Calculated properties

Task: estimate the r2SCAN result for an O atom (bonded to 2 In, 1 Ga and 1 Zn; 2.80 Å from the defect) at an O vacancy holding one H (charge +1; as H on metal; the missing O was bonded to 1 In, 2 Ga and 1 Zn; nearest metals Ga at 1.8 Å, Zn at 2.1 Å, In at 2.3 Å, Ga at 2.3 Å and Ga at 3.4 Å) in a-InGaZnO4 (remark: not checked against measurements; a learned potential made the glass; without the cell's charged background, about 0.2 eV higher per unit of positive charge; with the core hole its sign may differ).
Answer: initial-state chemical shift of the O 1s binding energy from its mean in the defect-free film 0.40 eV and initial-state O 1s core-level shift (CLS) from the same atom's binding energy in the pristine structure 0.24 eV